[r²SCAN] Ru₂Gd₅O₁₂ (space group C2/m): formation energy = -2.9 eV/atom
[r²SCAN] ScAgTe₂ (space group P3̄m1): electronic permittivity by r2SCAN = 14.08
[r²SCAN] Cr₂VB₂ (space group P4₂/mnm): volume = 9 Å³/atom
[r²SCAN] RbOH·H₂O (space group Cmc2₁): calculated band gap = 5.1 eV
[r2SCAN+rVV10] Mg₄TeSe₃ (space group P6̄m2): energy above competing phases = 36 meV/atom
[r2SCAN+U+rVV10] Fe₂Mn₃O₆ (space group C2/m): density = 5.17 g/cm³, energy above competing phases = 82 meV/atom
[r²SCAN] rock-salt neptunium nitride: formation energy = -1.6 eV/atom [experiment: formation enthalpy = -1.58 eV/atom (298.15 K, assessed value, from vaporisation data near 2000 K, vapour pressure measurements)]
[r²SCAN] Li₄BN₅ (space group P4/mmm): formation energy = -0.6 eV/atom